compound & space group & system & functional & remark & result \\
\hline
ordered Hf0.5Zr0.5O2 & Pc, #7 & Mg on the Hf site adjacent to an O-site vacancy, an ordered alloy & HSE & the host may rearrange around Mg_Hf–v_O(+2); a lower state of Mg_Hf–v_O(+2) may be missing & total magnetisation (charge state +2) 0 Bohr magnetons \\
PrVGe3 & P63/mmc, #194 & (0001) slab, outermost layer a half-occupied layer of V, subsurface PrGe3 & r²SCAN & 4f moments left out & V magnetic moment (topmost sites, within atomic spheres) 1.88 Bohr magnetons \\
Zr6CN & P-31c, #163 & (2-1-12) slab, outermost layer 2 Zr, subsurface Zr & r²SCAN & - & WF 3.73 eV \\
beta-silicon nitride & - & Mg on the Si site adjacent to an interstitial O atom & HSE & Mg_Si–O_i can rearrange into a lower defect; the host may rearrange around O_i(-2) & pairing energy for Fermi level in the middle of the gap (energy released on pairing) -0.14 eV \\